Simulation summary

formula; space group; system; theory; remark; computed band gap [eV]
tungsten titanium nitride (WTi₃N₄); No. 35; at the lattice parameters of WMo₃N₄; DFT-r2SCAN; -; 0.0
tungsten molybdenum carbide (W₂MoC₃); No. 8; -; DFT-HSE06; -; 0.0
CTe₂; No. 72; -; HSE06+D3(BJ); doubtful: the gap is so narrow that the bands may be crossed or inverted; 0.0
InCaSrNaBr₆; No. 146; -; DFT-HSE06; -; 4.3
beryllium lead zinc sulfide (BePbZn₂S₄); No. 121; -; DFT-HSE06; -; 1.7
Ca₂SCl₂; No. 164; -; CAM-B3LYP; -; 7.8
Ga3In2As4Sb; R3m; -; MGGAC; -; 0.0
ScCoPtAg; Pmmm; -; DFT (LDA); -; 0.0